[transition-state theory on r²SCAN+rVV10] amorphous SiO2 with 4.1 OH per nm², reaction O-H* + SiMe3(NMe2) → O-SiMe3* + HNMe2 (SiMe3(NMe2) = (dimethylamino)trimethylsilane), 1.45 nm² cell, gas at 10 Pa (remark: this method missed its lab check on sticking probabilities; one patch of a glass that a learned potential made; the saddle may be that of another motion; the slab has a lower form): Arrhenius activation energy Ea with the adsorbed state as initial state, T = 250 °C = 0.64 eV, log10 of the prefactor of the reaction from the adsorbed state in s⁻¹ at 250 °C = 11.3, log10(k/s⁻¹) from the adsorbed state at 250 °C = 5.2, lg(k_rev/s⁻¹), T = 250 °C = 0.7, log10 of the reaction probability at 250 °C = -3.6